Computed values

Ni1 Pt2 Se6 [C2/m] / r2SCAN+rVV10 / shortest Ni–Se bond length 2.39 angstrom / shortest Pt–Se bond length 2.49 angstrom
Ba5 Sb4 [Cmce] / r2SCAN+rVV10 / Sb–Sb nearest-neighbor distance 2.90 angstrom / shortest Ba–Sb bond length 3.48 angstrom